Simulation summary

compound; system; functional; remark; result
amorphous In-Zn mixed oxide with a molar In-to-Zn ratio of 1:2; O atom (bonded to 3 In and 1 Zn at 2.05 to 2.20 Å), defect-free, quenched sample 2; r2SCAN with semicore states; "such values missed their lab check; a learned potential made the glass"; quadrupole coupling C_Q of ¹⁷O 2.22 MHz
a-InGaZnO₄ obtained at a quenching rate of 3 K ps⁻¹; O atom (bonded to 1 In, 1 Ga and 1 Zn at 1.92 to 2.10 Å), defect-free, quenched sample 3; LAK on r2SCAN geometries; "such values missed their lab check; a learned potential made the glass; the sign means little, as η is near 1"; quadrupole coupling C_Q of ¹⁷O 3.19 MHz
amorphous In-Ga-Zn-O (In:Ga:Zn = 3:2:1); "O atom (bonded to 3 In and 1 Ga; 2.58 Å from the defect) (the lower in coupling of 2 such) at an O vacancy holding one H (charge +1; as H on metal; the missing O was bonded to 2 In and 2 Ga; nearest metals Ga at 2.1 Å, In at 2.2 Å, In at 2.2 Å, Ga at 2.4 Å and In at 3.5 Å)"; LAK on r2SCAN geometries; "such values missed their lab check; a learned potential made the glass"; quadrupole coupling C_Q of ¹⁷O -2.94 MHz
amorphous In-Ga-Zn-O (In:Ga:Zn = 1:2:1); "O atom (bonded to 1 In and 3 Zn; 3.11 Å from the defect) at interstitial H (charge -1; as H on metal; nearest metals Zn at 1.7 Å, In at 2.0 Å, In at 2.6 Å, Zn at 3.0 Å and Ga at 3.1 Å)"; r²SCAN; "such values missed their lab check; a learned potential made the glass; usually not the lowest form at this charge"; "quadrupole coupling C_Q of ¹⁷O -1.74 MHz; field-gradient asymmetry η 0.23"
amorphous In-Ga-Zn oxide (In:Ga:Zn = 3:1:1); "O atom (bonded to 3 In and 1 Zn; 2.90 Å from the defect) at an O vacancy holding one H (charge -1; as H on metal; the missing O was bonded to 2 In and 2 Zn; nearest metals Ga at 1.6 Å, In at 1.6 Å, Zn at 2.1 Å, Ga at 3.2 Å and Zn at 3.4 Å)"; r²SCAN; "such values missed their lab check; a learned potential made the glass; it may ionize in a larger cell; metals trap two of the electrons, and in HSE06 such forms are almost never as stable as charge +1"; "quadrupole coupling C_Q of ¹⁷O -2.36 MHz; field-gradient asymmetry η 0.70"
amorphous In-Ga-Zn-O (In:Ga:Zn = 1:1:2); O atom (bonded to 2 In and 2 Zn at 1.88 to 2.17 Å), defect-free, quenched sample 3; r²SCAN; "such values missed their lab check; a learned potential made the glass"; "quadrupole coupling C_Q of ¹⁷O -2.19 MHz; field-gradient asymmetry η 0.64"
amorphous In-Ga-Zn oxide (In:Ga:Zn = 5:1:6); "O atom (bonded to 2 In and 2 Zn; 2.71 Å from the defect) at interstitial H (charge -1; as H on metal; nearest metals Zn at 1.7 Å, Zn at 1.8 Å, In at 2.6 Å, In at 2.9 Å and Ga at 3.0 Å)"; LAK on r2SCAN geometries; "such values missed their lab check; a learned potential made the glass; usually not the lowest form at this charge"; quadrupole coupling C_Q of ¹⁷O 2.15 MHz
amorphous In-Ga-Zn-O (In:Ga:Zn = 4:1:1); "O atom (bonded to 3 In and 1 Ga; 2.64 Å from the defect) at interstitial H (charge -1; as a hydroxyl; nearest metals Zn at 2.3 Å, Ga at 2.5 Å, In at 2.5 Å, Zn at 2.7 Å and Ga at 2.8 Å)"; LAK on r2SCAN geometries; "such values missed their lab check; a learned potential made the glass; it may ionize in a larger cell; metals trap two of the electrons, and in HSE06 such forms are almost never as stable as charge +1"; quadrupole coupling C_Q of ¹⁷O -2.66 MHz
amorphous In-Ga-Zn-O (In:Ga:Zn = 3:1:2); "O atom (bonded to 2 In and 2 Zn; 3.85 Å from the defect) at interstitial H (charge -1; as H on metal; nearest metals In at 1.8 Å, In at 2.0 Å, In at 2.8 Å, In at 3.0 Å and In at 3.4 Å)"; r²SCAN; "such values missed their lab check; a learned potential made the glass; usually not the lowest form at this charge; includes a lasting rearrangement of the glass"; "quadrupole coupling C_Q of ¹⁷O -2.13 MHz; field-gradient asymmetry η 0.33"
amorphous Ga-Zn mixed oxide with a molar Ga-to-Zn ratio of 1:2; O atom (bonded to 1 Ga and 3 Zn at 1.92 to 2.08 Å), defect-free, quenched sample 1; LAK on r2SCAN geometries; "such values missed their lab check; a learned potential made the glass"; quadrupole coupling C_Q of ¹⁷O -1.98 MHz
amorphous In-Ga-Zn-O (In:Ga:Zn = 4:2:3); O atom (bonded to 2 In and 1 Zn at 1.95 to 2.12 Å), defect-free, quenched sample 3; LAK on r2SCAN geometries; "such values missed their lab check; a learned potential made the glass"; quadrupole coupling C_Q of ¹⁷O 5.66 MHz
In₂O₃ in the amorphous state; "O atom (bonded to 4 In; 3.56 Å from the defect) at an O vacancy (charge +2; the missing O was bonded to 3 In; nearest metals In at 2.5 Å, In at 2.7 Å, In at 2.8 Å, In at 2.9 Å and In at 3.6 Å)"; r²SCAN; "such values missed their lab check; a learned potential made the glass"; "quadrupole coupling C_Q of ¹⁷O 2.65 MHz; field-gradient asymmetry η 0.70"